Calculated properties

crystal	space group	system	functional	result
InAlAs2	R3m	-	r²SCAN+rVV10	calculated E_P at the smallest direct gap 9.10 eV; calculated optical absorption edge minus bandgap 0.15 eV
CuAlSn2P4	I-4	gap: HSE06, wavelength: 589, thickness: 100	r2SCAN	calculated E_P at the smallest direct gap 5.12 eV
Ra2TiSnO6	Fm-3m	-	r2SCAN	calculated E_P at the smallest direct gap 0.00 eV
CsTl(NO3)2	Pmm2	gap: HSE06, wavelength: 589, thickness: 500	r2SCAN	calculated E_P at the smallest direct gap 0.00 eV